First-principles data

At the r²SCAN level, GdNi2As2 [I4/mmm] shows a shear modulus of 47.0 GPa, a Young's modulus of 125 GPa, a Poisson ratio of 0.33, a density of 8.77 g/cm³, a hydrostatic bulk modulus of 123 GPa and a universal anisotropy index of 1.0.

According to r²SCAN, gadolinium lutetium sulfide (GdLuS3) [Cmcm, No. 63] has a shear modulus of 30.4 GPa, a Young's modulus of 81.4 GPa, a Poisson ratio of 0.34, a density of 6.39 g/cm³, a hydrostatic bulk modulus of 83.2 GPa and a universal anisotropy index of 3.5.

At the r²SCAN level, intermetallic TiPd5Ag2 [I4/mmm, No. 139] shows a shear modulus of 59.2 GPa, a Young's modulus of 158 GPa, a Poisson ratio of 0.34, a density of 10.7 g/cm³, a hydrostatic bulk modulus of 160 GPa and a universal anisotropy index of 0.75.

According to r²SCAN+U, strontium copper nickel fluoride (SrCuNiF6) [C2, No. 5] has a shear modulus of 24.4 GPa, a Young's modulus of 65.8 GPa, a Poisson ratio of 0.35, a density of 4.27 g/cm³, a hydrostatic bulk modulus of 71.4 GPa and a universal anisotropy index of 1.7.